When an O atom (bonded to 2 In and 1 Zn; 2.87 Å from the defect) at an O vacancy holding two H (charge 0; as two H on metals; the missing O was bonded to 3 Ga; nearest metals Ga at 1.6 Å, Ga at 2.1 Å, Ga at 2.8 Å, Ga at 2.9 Å and Zn at 3.3 Å) in a-InGaZnO$_{4}$ cooled at a rate of 3 × 10¹² K/s is calculated with r2SCAN (remark: such values missed their lab check; a learned potential made the glass; includes a lasting rearrangement of the glass), the quadrupole coupling C_Q of ¹⁷O is 4.59 MHz and the field-gradient asymmetry η is 0.89. We ran ωB97M-V//ωB97X-D3(BJ) on the gas-phase dissociation NiCl2(NCMe)⁺ → NiCl(NCMe) + Cl⁺ (NCMe: acetonitrile) (remark: not checked against measurements; the double hybrid and the other functionals disagree; spin-contaminated) and found that its dissociation energy at 0 K is 6.48 eV. We ran ωB97M-V//r²SCAN+rVV10 on the reaction Zr(HCOO)3* + F* + HCOOH(g) → Zr(HCOO)4* + HF(g) at a top Zr atom (originally bonded to already come out onto the surface, 6.4 Å from its site, and has 6 F) on fluorinated ($\bar{1}$11)-oriented slab of monoclinic ZrO$_{2}$ with 18.0 × 10¹⁴ fluorine atoms per cm² (on a reconstructed surface, cell area 1.33 nm²) (remark: not checked against measurements; includes a rearrangement of the surface; the surface has many rebuilt forms, and lower ones may exist; the surface is metastable, as it has a lower form) and found that its reaction energy of the ligand's uptake is 0.00 eV. When a Si atom (in ClH3NSi; bonded to H, N and Cl, and to N of the surface) of the adsorbed product of the step N-SiHCl2* + NH3 → N-SiHCl(NH2)* + HCl (earlier: SiHCl3 binds at N-H and loses Cl as HCl) on β-Si3N4(0001) with 6.0 NH2 and 6.0 NH per nm² (coverage 0.67 per nm²) is calculated with r²SCAN+rVV10 (remark: the product may have lower forms), the bond length Si-H is 1.48 Å, the bond length Si-N is 1.71 Å, the bond length Si-Cl is 2.09 Å, the bond length Si-N (to the surface) is 1.68 Å and the height above the adsorbate-free surface's top heavy atom is 1.6 Å. When one impact of a neutral 8 eV He atom on bare W(100) surface (incident along the normal, on a line that passes 0.46 Å from W at the top and 1.80 Å from W 1.5 Å below the top, slab at 0 K, at the moment of the greatest force on the projectile) is calculated with r2SCAN (remark: not checked against measurements; one trajectory, not a mean), the potential energy (relative to the slab at rest and the projectile far away) is 7.15 eV. We ran r2SCAN on Mg at the Σ5 (310)[001] symmetric tilt grain boundary in bcc Mo (one solute atom per 0.78 nm²) (remark: not checked against measurements) and found that its free-surface segregation energy from a substitutional site in bulk Mo (negative if bound) (solute at its most stable site on either fracture surface) is -2.14 eV. When the reaction of TiBr$_{4}$(g) with 2 SiCl$_{4}$(g) and 6 H$_{2}$(g) to give TiSi$_{2}$(s), 4 HBr(g) and 8 HCl(g) is calculated with ωB97M(2) with measured sublimation enthalpies and rev-vdW-DF2's formation energy of the solid (remark: the same calculation in ωB97M-V missed its lab check), the reaction enthalpy at 298 K is 8.59 eV. When WCl$_{5}$ on a (2×2)-O overlayer at fcc hollows on Ir(111), θ_O = 1/4 ML (molecularly adsorbed at 0.98 per nm²) is calculated with vdW-DF2 (remark: not checked against measurements; a bond of the surface opens), the adsorption energy (negative if bound) is -2.57 eV. When wurtzite ZnO with Ca on 4.17% of the cation sites (stress-free, one quasi-random Zn46Ca2O48 cell) is calculated with r²SCAN+rVV10 (remark: this method missed its lab check), the optical permittivity perpendicular to c is 4.29 and the optical permittivity along c is 4.35. We ran ωB97X-D3(BJ) on gaseous SiFBr2I⁻ (doublet, anion of: dibromofluoroiodosilane) and found that its Hirshfeld charge on the Si atom is 0.17 e, its Hirshfeld charge on the F atom is -0.23 e, its least positive Hirshfeld charge on one Br atom is -0.32 e, its most positive Hirshfeld charge on one Br atom is -0.24 e, its Hirshfeld charge on the I atom is -0.37 e and its Hirshfeld spin population on the Si atom is 0.41. We ran r²SCAN+rVV10 on nonstoichiometric perovskite SrHfO$_{3}$ missing 1 Sr and 1 O per 8-formula-unit supercell (min-energy config. found, stress = 0, SG Pm, axes a$_{pc}$ ≤ b$_{pc}$ ≤ c$_{pc}$) (remark: not checked against measurements; includes local shifts around the defects) and found that its mean polar displacement of Hf along a is 0.018 Å, its mean polar displacement of Hf along b is 0.025 Å, its mean polar displacement of Hf along c is 0.000 Å and its ionic polarization from formal charges is 5.1 μC/cm². When a Cl atom (in C3H7ClSi; bonded to Si, and to Co of the surface) of reacted Si(nPr)Cl3 (split into C3H7ClSi (on Co) and 2 × Cl (on Co)) on pristine Co(0001) (adsorbed at an areal density of 1.19/nm²) is calculated with RPBE ΔSCF on r²SCAN+rVV10 geometries (remark: its lab check passed, but had no case like this; other products may be lower), the core-level Cl 2p3/2 binding energy (from the Fermi level, calibrated to one measured line) is 198.79 eV. When arsenic replacing cadmium in wurtzite CdS (P6$_{3}$mc) (each chemical potential set to the energy per atom of the pure element) is calculated with r²SCAN+rVV10 with HSE06 band edges (remark: not checked against measurements), the formation energy with Fermi level in mid gap is 2.38 eV and the most stable charge with Fermi level in mid gap is 1 e. When boron replacing carbon in beta-SiC (lowest-energy configuration for each charge state) is calculated with DD-r²SCAN (remark: the spin is unsure; not checked against measurements), the lowest principal value of the elastic dipole (positive if it expands the crystal) (charge +1, Fermi level at the valence band top) is 3.9 eV, the middle principal value of the elastic dipole (positive if it expands the crystal) (charge +1, Fermi level at the valence band top) is 3.9 eV and the highest principal value of the elastic dipole (positive if it expands the crystal) (charge +1, Fermi level at the valence band top) is 12.9 eV. We ran r²SCAN+rVV10 on tetragonal (P42/nmc) HfO$_{2}$ co-doped with 9.38 at.% Y and 9.38 at.% P (cation basis) (zero stress, one Hf$_{26}$Y$_{3}$P$_{3}$O$_{64}$ special quasirandom structure (SQS)) (remark: this method missed its lab check; the tetragonal cell is distorted, and is tetragonal only on average; the cell is held, and may deform if free) and found that its mean static permittivity (at fixed strain) is 32.6, its lowest principal static permittivity (at fixed strain) is 23.9, its middle principal static permittivity (at fixed strain) is 30.5 and its highest principal static permittivity (at fixed strain) is 43.5. We ran PBEsol ΔSCF on r²SCAN+rVV10 geometries on a Hf atom (in Cl2Hf; bonded to 2 Cl, and to 3 O of the surface) of the adsorbed product of the step HfCl3* → HfCl2* + Cl* (earlier: HfCl4 dissociates at its bond to Cl) on clean m-HfO$_{2}$($\bar{1}$11) (adsorbed at an areal density of 0.76/nm²) (remark: its lab check passed, but had no case like this; its calibration, in a metal, may not carry over; the product may have lower forms; less sure for a transition metal in a compound) and found that its core-level Hf 4f7/2 binding energy (from the vacuum level of the adsorbate-free surface, calibrated to one measured line) is 21.35 eV. We ran transition-state theory on optB88-vdW//r²SCAN+rVV10 (no better than guessing on published processes) on the initial uptake of MoO2Cl2 after the inhibitor (diethylamino)trimethylsilane (100 Pa; a layer with a one-molecule gap in each cell wherever it stays) on bare molybdenum(110) versus amorphous SiO$_{2}$, OH coverage 4.1 nm⁻² (P$_{prec}$ = 10 Pa) (remark: r2SCAN+rVV10 missed its lab check on sticking probabilities; first steps on ideal surfaces, not a film's selectivity; one patch of a glass that a learned potential made; the slab has a lower form; this approach missed its lab check on selectivity; uptake on Mo(110) may be too high) and found that its log10 of the uptake rate on Mo(110) over that on SiO2 (250 °C) is 5.6. When gaseous SiMe2(OSiH3) (name: dimethyl(siloxo)silicon) is calculated with ωB97M-V//ωB97X-D3(BJ) (remark: not checked against measurements), the vertical ionization energy is 7.25 eV, the adiabatic ionization energy is 5.93 eV, the vertical electron affinity is 0.51 eV, the adiabatic electron affinity is 1.27 eV and the anion vertical detachment energy is 1.92 eV. When SiH$_{3}$(NiPr$_{2}$) on the fluorinated β-Ga$_{2}$O$_{3}$(010) surface carrying 2.9 terminal and 8.7 bridging F atoms per nm² (molecularly adsorbed at 0.73 per nm²) is calculated with r²SCAN+rVV10 (remark: not checked against measurements; the surface is metastable, as it has a lower form; at best metastable, as a reacted form is lower in r2SCAN+rVV10), the adsorption energy (negative if bound) is -1.43 eV. We ran r²SCAN+rVV10 on zinc blende Al0.83Sc0.17N with La on 4.17% of the cation sites (stress-free, one quasi-random Al38Sc8La2N48 cell) (remark: not checked against measurements) and found that its energy relative to the wurtzite phase is 77.4 meV per formula unit. When a free-standing (111) film of 5 cation layers cut from polar orthorhombic (Pca21) ZrO2 (polar axis c, with 3 H2O taken up on each face per 46 Å² cell) is calculated with r²SCAN+rVV10 (remark: not checked against measurements; includes the effect of the field from its faces' net charge), the excess energy per surface area (mean of both faces, relative to the crystal and free H2O at 0 K) is 0.123 J/m² and the energy relative to the bulk monoclinic (P21/c) phase and free H2O at 0 K is 69.9 meV per cation. We ran BEEF-vdW on rescaled rev-vdW-DF2 geometries on F_Si in NiSi(010) (Ni/Si-terminated, site depth 3.3 Å) (axes chosen so that b < a < c) (remark: the same calculation in rev-vdW-DF2 missed its lab check on pure metals; run without spin, though it may be magnetic) and found that its substitution energy (F taken from gaseous HF minus ½ H2, Si returned to solid Si) is 2.62 eV and its segregation energy (from the like site 5.0 Å deep, negative if this site is favored) is -0.01 eV. We ran HSE06 on cerium-doped tetragonal-phase HfO$_{2}$ (P42/nmc), doping level 9.38% of cation sites (zero stress, one Hf$_{29}$Ce$_{3}$O$_{64}$ special quasirandom structure (SQS)) (remark: not checked against measurements) and found that its mean optical permittivity is 4.59. When O$_{2}$_ad on the Si termination of tetragonal MoSi$_{2}$(112) already bearing O adatoms at an areal density of 12.1 nm⁻² (cell cross-section 1.24 nm^2) is calculated with rev-vdW-DF2 (remark: the surface itself rearranges; it may split as it lands; the layer has a lower arrangement that the search missed; may include a further rebuilding of the surface), the net Bader charge on the adsorbate is -1.60 e, the work function change on adsorption is 0.49 eV and the highest harmonic wavenumber of the adsorbate is 846 cm-1.